Computed values

We ran HSEsol on CuHS (space group P212121) and found that its theoretical direct gap E_g^dir is 2.89 eV, its theoretical density is 3.58 g/cm³ and its energy relative to competing phases is -38 meV atom⁻¹.
We ran HSE06 on CuAu-ordered copper aluminum selenide and found that its theoretical direct gap E_g^dir is 1.90 eV and its theoretical density is 4.72 g/cm³. Experiment gives CuAlSe2 (chalcopyrite, I-42d) a band gap of 2.65 eV (110 K) and a density of 4.7 g/cm³.
When Rb2Lu3AsS4 (space group R-3m) is calculated with HSE06, the theoretical direct gap E_g^dir is 2.52 eV.
When NaBeTiCl7 (space group C2/m) is calculated with r2SCAN+U, the theoretical direct gap E_g^dir is 2.65 eV.
When NaAlTiO4 (space group P-6) is calculated with HSE06, the theoretical direct gap E_g^dir is 4.00 eV.
When Cs3GdI6 (space group R-3c) is calculated with PBE, the theoretical direct gap E_g^dir is 1.60 eV.
When Bi2Sb4Te7Se2 (space group P-3m1) is calculated with HSE06, the theoretical direct gap E_g^dir is 0.23 eV.
We ran r2SCAN+U on Li2NiAlO4 (space group P2/c) and found that its theoretical direct gap E_g^dir is 1.13 eV.
We ran r²SCAN on Ca2ReTcO6 (space group R-3) and found that its theoretical direct gap E_g^dir is 1.07 eV.
We ran HSEsol on HgAl2Te4 (space group I-42m) and found that its theoretical direct gap E_g^dir is 2.05 eV, its theoretical band gap with SOC is 1.60 eV, its theoretical density is 5.81 g/cm³ and its energy relative to competing phases is 12 meV atom⁻¹. When HgAl2Te4 (defect chalcopyrite (uncertain), I-4) is measured, the density is 5.81 g/cm³.
When Rb2SiAs2 (space group Ibam) is calculated with HSEsol, the theoretical direct gap E_g^dir is 2.12 eV and the theoretical density is 3.68 g/cm³.
When CaMg8O9 (space group Immm) is calculated with HSE06, the theoretical direct gap E_g^dir is 6.21 eV.
We ran r2SCAN+rVV10 on RbFeSBr2 (space group Immm) and found that its theoretical direct gap E_g^dir is 1.59 eV.
When Li3CrCl6 (space group C2/m) is calculated with r2SCAN+rVV10, the theoretical direct gap E_g^dir is 2.56 eV.
We ran HSE06 on CuNbI6 (space group P2/m) and found that its theoretical direct gap E_g^dir is 0.54 eV.
When Ag2GaBS4 (space group I-4) is calculated with HSE06, the theoretical direct gap E_g^dir is 2.94 eV.